Calculated properties

Calculations on Ga<sub>4</sub>Zn<sub>2</sub>Hf<sub>3</sub> in C2/m, #12 with DFT (r2SCAN) yield a bulk modulus of 127 GPa.
With DFT (r2SCAN), we obtain for the 193Ir Mössbauer spectrum of IrNi in C2/m, #12 a δ(Ir) relative to metallic Ir of 0.74 mm/s.
Calculations on Ta<sub>2</sub>CuLaO<sub>7</sub>Cl in P4/mmm, #123 with r2SCAN+U yield a highest spin moment in any atom-centred sphere of 0.68 μ_B. When Ta2CuLaO7Cl (phase not stated) is measured, the ordered moment is 0.69 μB (for Cu, neutron diffraction).
With DFT (r2SCAN), we obtain for Rh<sub>3</sub>FeSb<sub>8</sub> in P2/m, #10 a mean Bader basin volume V<sub>Bader</sub> of Fe of 13.7 Å³, a mean Bader basin volume V<sub>Bader</sub> of Rh of 19.0 Å³ and a mean Bader basin volume V<sub>Bader</sub> of Sb of 24.5 Å³.
Calculations on FeP<sub>4</sub>O<sub>12</sub> in P2<sub>1</sub>, #4 with r2SCAN+U yield an electron density-of-states effective mass of 12 m_e, a CB effective density of states at 300 K of 1e+21 cm^-3, a splitting between the lowest CB and the next like-spin CB of 0.00 eV, a hole effective mass m<sub>h</sub>* of 14 m_e, a valence band DOS mass of 8.6 m_e and a VB effective density of states at 300 K of 6.3e+20 cm^-3.
With hybrid DFT (HSE06), we obtain for RaK<sub>4</sub>H<sub>6</sub> in Cmcm, #63 a computed smallest valence-to-conduction band separation at the same k-point of 3.88 eV, a bandgap calculated with spin–orbit coupling (SOC) of 3.81 eV and a computed spin-orbit-corrected direct band-gap energy of 3.81 eV.
With DFT (r2SCAN), we obtain for Pd2Au2Zn3 in C2/m a R at λ = 450 nm of 54 %, a R at λ = 550 nm of 62 %, a R at λ = 633 nm of 69 % and a R at λ = 650 nm of 70 %.
Calculations on Sr5Se4S in I4/mmm with r2SCAN+rVV10 shifted to the HSE06 gap yield a direct optical absorption onset E<sub>onset</sub> at 1 μm⁻¹ of 3.63 eV, a computed absorption edge offset above E<sub>g</sub> of 0.54 eV, a direct optical absorption onset E<sub>onset</sub> at 10 μm⁻¹ of 3.83 eV, a linear absorption coefficient (direct transitions, 589 nm) of 0.00 per μm and an ideal solar cell efficiency for a 0.5 μm thick absorber with direct absorption only of 0.8 %.